Compound & Space group & Case & Functional & Remark & Result \\
\hline
LiFeTi2O6 & R3 & Zn substituting for Li, 1 in 4 & PBEsol+DMFT & not the ground state & largest paramagnetic-state d-shell local moment at long times 4.698 μ_B; max. instantaneous d moment 4.730 μ_B \\
Li$_2$H$_6$S$_3$O & Cm, No. 8 & - & MACE-MPA-0+D3(BJ) (machine-learned potential) & - & average volume per atom 13.1 Å^3/atom \\
Ga2O3 & P63/mmc & neutral O vacancy (4-fold site), 40-atom cell & HSE06 hybrid DFT & - & mean radial displacement of the defect's first coordination shell (positive outward) -0.142 Å; max. displacement of host atoms 0.838 Å \\
InGa$_2$As$_2$Sb & I$\bar{4}$m2, No. 119 & (100) surface, t$_{film}$ = 10.5 Å & GGA-PBEsol & - & electron affinity (EA) 4.20 eV \\